1. Pd3AuInSn (space group P3m1): DFT-r2SCAN formation energy -0.45 eV per atom